Crystal	Symmetry	Functional	Result
NaCr$_2$AmO$_8$	I-4m2	r²SCAN	absolute value of the spin moment μ$_S$ at the Am site (SOC included) 5.17 μB; total spin magnetic moment with spin-orbit coupling 5.82 μB per formula unit
NiPt$_8$Ga$_2$	C2/m	r²SCAN	absolute value of the spin moment μ$_S$ at the Ni site (SOC included) 0.87 μB; total spin magnetic moment with spin-orbit coupling 1.11 μB per formula unit
HgMnAl4Se8	P-4	r2SCAN+rVV10	absolute value of the spin moment μ$_S$ at the Mn site (SOC included) 4.32 μB
Gd$_5$Ir$_2$	C2/c	r²SCAN	absolute value of the spin moment μ$_S$ at the Gd site (SOC included) 7.14 μB; absolute value of the spin moment μ$_S$ at the Ir site (SOC included) 0.16 μB
HfCoNiIn	F-43m	r²SCAN	absolute value of the spin moment μ$_S$ at the Co site (SOC included) 1.55 μB; absolute value of the spin moment μ$_S$ at the Ni site (SOC included) 0.54 μB; total spin magnetic moment with spin-orbit coupling 1.95 μB per formula unit
BiNiO(AsO$_4$)	P-1	r2SCAN+U	absolute value of the spin moment μ$_S$ at the Ni site (SOC included) 1.71 μB
Cs2Sc2USe6	C2/m	r2SCAN+rVV10	absolute value of the spin moment μ$_S$ at the U site (SOC included) 1.84 μB
CsHgPd$_2$F$_8$	P-1	r²SCAN	absolute value of the spin moment μ$_S$ at the Pd site (SOC included) 0.28 μB; total spin magnetic moment with spin-orbit coupling 0.97 μB per formula unit
Ba2LaCr2TaO8	P4/mmm	r2SCAN+U	absolute value of the spin moment μ$_S$ at the Cr site (SOC included) 2.81 μB
Mn$_4$SnSe$_8$	R-3m	r²SCAN	absolute value of the spin moment μ$_S$ at the Se site (SOC included) 0.15 μB; total spin magnetic moment with spin-orbit coupling 14.05 μB per formula unit
TlPdCl$_6$	C2/m	r2SCAN+rVV10	absolute value of the spin moment μ$_S$ at the Pd site (SOC included) 0.47 μB
TlCa$_2$MnCl$_8$	P2/m	r2SCAN+U+rVV10	absolute value of the spin moment μ$_S$ at the Tl site (SOC included) 0.26 μB; absolute value of the spin moment μ$_S$ at the Mn site (SOC included) 4.49 μB
Sr$_2$PdAuN	P4/mmm	r²SCAN	absolute value of the spin moment μ$_S$ at the Pd site (SOC included) 0.16 μB; absolute value of the spin moment μ$_S$ at the N site (SOC included) 0.18 μB
BiZrIrO$_6$	P-31c	r²SCAN	absolute value of the spin moment μ$_S$ at the Ir site (SOC included) 0.69 μB; total spin magnetic moment with spin-orbit coupling 1.71 μB per formula unit
BiMn$_4$Se$_8$	R-3m	r2SCAN+rVV10	absolute value of the spin moment μ$_S$ at the Bi site (SOC included) 0.15 μB; absolute value of the spin moment μ$_S$ at the Se site (SOC included) 0.13 μB; total spin magnetic moment with spin-orbit coupling 14.92 μB per formula unit
BiNpTe	P4/nmm	r2SCAN+rVV10	absolute value of the spin moment μ$_S$ at the Np site (SOC included) 3.74 μB